Compound & Space group & System & Functional & Remark & Result & lab value \\
\hline
Hf3TiRh2 & P4/mmm & - & LDA & doubtful: it includes the strain energy of another functional's geometry & E_f -0.61 eV atom⁻¹ & - \\
SiGe & Pmma & +1.5% biaxial strain in the (010) plane & LDA (VWN) & - & computed band gap 0.00 eV & Si0.5Ge0.5 (alloy, amorphous): optical gap 1.43 eV (film, hydrogenated a-Si,Ge:H, about 50 at.% Ge, magnetron sputtered, Tauc plot) \\
In5GaN2P2As2 & P1 & - & r2SCAN & - & average In nearest-neighbor distance 2.211 angstrom & - \\
Y2Ni2Te & P-6m2 & (0001) in-plane biaxial strain of +1% & HSE06 & - & computed band gap 0.00 eV & - \\
antifluorite dicalcium silicide & - & +3% [001] uniaxial strain & M05 & - & computed E_g (direct) 1.675 eV & unstrained Ca2Si (Pnma): band gap 0.9 eV (298 K) \\
SrIrSi & P4/nmm & - & MACE-MPA-0 (machine-learned potential) & doubtful: it relaxed to a cell whose proportions differ from the given one's by over 8% & lowest Γ-point phonon frequency excluding acoustic modes (imaginary reported as negative) 90.71 cm^-1 & - \\
PbCd2SeS2 & Cm & - & MS1 & doubtful: the cell and its end members may not have kept one structure & PbCd2S3–PbCd2Se3 mixing energy (Imm2 endmembers as reference) 0.746 meV per atom & - \\
titanium arsenide & P-6m2 & (0001) in-plane biaxial strain of -2% & HSE06 & - & total magnetic moment per atom 0.45 μ_B/atom & - \\
Mg6NiPtPd4 & I4/mmm & - & HSE06 & - & computed band gap 0.00 eV & - \\
KNaHfF6 & P312 & - & r2SCAN & doubtful: two programs disagree under PBEsol & E_f -3.66 eV atom⁻¹ & - \\
Ir4Ni2AlIn5 & I4/mmm & - & PBEsol & without LO-TO splitting & highest Γ-point phonon frequency 274 cm^-1 & - \\
Si5C & P3m1 & under an applied pressure of 6 GPa & SCAN+rVV10 & - & density of states within about 0.2 eV of the Fermi energy 0.101 states/eV per atom & - \\
CrNi3Zn2 & P4/mmm & - & r2SCAN+rVV10 & - & computed band gap 0.00 eV & - \\
PdAu5 & Cmmm & lattice parameters set to NiAu5 values & AM05 & - & density of states within about 0.2 eV of the Fermi energy 0.300 states/eV per atom & - \\
Co2NiSi3P6 & C2 & (010) in-plane biaxial strain of +2.4% & PBEsol & - & computed band gap 0.00 eV & - \\
gallium monoxide & Immm & - & PBEsol & - & lowest Γ-point phonon frequency excluding acoustic modes (imaginary reported as negative) 150.8 cm^-1; mean phonon thermal conductivity κ_ph at a temperature of 300 K 15.94 W/mK; directionally averaged lattice thermal conductivity at 300 K without isotope scattering 16.05 W/mK & - \\
Y2PtN2 & I4/mmm & - & PBEsol & - & density of states within about 0.2 eV of the Fermi energy 0.144 states/eV per atom; G_H 93.77 GPa; Young's modulus (Voigt–Reuss–Hill average) 237.0 GPa; elastic stiffness c11 285.4 GPa; elastic stiffness c12 99.42 GPa; elastic stiffness c13 85.15 GPa & - \\
HfPt2Au & P4/mmm & - & HSE06 & - & computed band gap 0.00 eV & - \\
Ca3Zn & P-6m2 & - & BEEF-vdW & - & elastic stiffness c33 40.00 GPa; elastic stiffness c44 8.24 GPa; Poisson's ratio from the Hill-averaged bulk and shear moduli 0.346; v_L (polycrystal) 3.610 km s⁻¹; transverse acoustic velocity v_T in polycrystalline form 1.753 km s⁻¹; Debye temperature Θ_D from the average sound velocity 176.6 K & - \\
Ta2WN3 & R32 & - & PET-OMAD-S (machine-learned potential) & - & E_f -1.05 eV atom⁻¹ & - \\
ZrTi2Ru & P4/mmm & - & WC & doubtful: it includes the strain energy of another functional's geometry & E_f -0.35 eV atom⁻¹ & - \\
Ag3AuS2 & R-3m & - & SCAN+rVV10 & - & E_f -0.08 eV atom⁻¹ & - \\
Sn3SiGe4 & Amm2 & +1% biaxial strain in the (100) plane & GFN1-xTB (tight binding) & - & strain-induced change in total energy 1.546 meV per atom; avg. in-plane stress (+ = tension) 0.991 GPa & - \\
ThSe2Cl2 & C2/m & (001) in-plane biaxial strain of +1.5% & HSE06+D3(BJ) & - & lowest Γ-point phonon frequency excluding acoustic modes (imaginary reported as negative) 35.76 cm^-1 & - \\